DFT results

Within HSE06 hybrid DFT, the nitrogen-fluorine pair (N_Ge–F_i) in diamond-cubic Ge (lowest-energy configuration for each charge state) is found to have a change in formation energy at a hydrostatic volume change of -1.5% (charge 0) of -56 meV and a change in formation energy at -1% strain under uniaxial stress along [110] in the most favourable orientation (charge 0) of -112 meV.
Within DFT (PBEsol), single-layer SnTe with the SnS-type structure (non-polar counterpart constrained to the polar unit cell, with +2% strain applied biaxially) (remark: not checked against measurements) is found to have an energy relative to the polar form of 2.58 meV per 4-atom cell.
the CH3O adsorbate on a Si/Ti-terminated (131) slab of C54-type TiSi2 (bulk axes a < b < c) was studied in optB88-vdW//rev-vdW-DF2 (remark: the same calculation in rev-vdW-DF2 missed its lab check), where its formation energy (against CH4(g), H2O(g) and H2(g)) equals -0.78 eV.
Within HSE06 hybrid DFT, interstitial Al in rutile MgF2 (P42/mnm) (with the pure elements as reservoirs) (remark: a lower state may be missing; not checked against measurements) is found to have a formation energy with Fermi level in mid gap of -0.03 eV, a most stable charge with Fermi level in mid gap of 3 e, a formation energy with Fermi level at valence band top (charge +3) of -14.23 eV and a formation energy with Fermi level at valence band top (charge +1) of -1.23 eV.